[MACE-MPA-0 (machine-learned potential)] La2PdPtPAsO2 (No. 25): formation energy referenced to the P4mm phases of La2Pd2PAsO2 and La2Pt2PAsO2 = -5.757 meV/atom
[MACE-MPA-0 (machine-learned potential)] La4PdPt3P2As2O4 (No. 42) (remark: doubtful: the cell and its end members may not have kept one structure): formation energy referenced to the P4mm phases of La2Pd2PAsO2 and La2Pt2PAsO2 = -6.046 meV/atom